DFT results

[PBE] alpha-aluminum trihydride, at 5 GPa: electron effective mass m* = 0.33 m_0
[PBEsol] zinc-blende CdTe [F-43m], +1.2% biaxial strain in the (001) plane: electron effective mass m* = 0.05 m_0 [experiment: unstrained CdTe (zincblende, F-43m): electron mass 0.1 m_e]